Simulation summary

At the r²SCAN level, Ru5 Ti4 Zn1 (P4/mmm, no. 123) (remark: metallic, and in good metals electrons carry most of the heat) shows a Wiedemann–Franz estimate of κ_e at T = 300 K of 62 W m⁻¹ K⁻¹, a K/μ of 2.07, a longitudinal sound velocity of 6.40 km/s, a transverse wave speed c_T of 3.47 km/s, a mean sound speed of 3.88 km/s, a Debye temperature of 476 K and a minimum lattice thermal conductivity κ_min of 1.3 W m⁻¹ K⁻¹.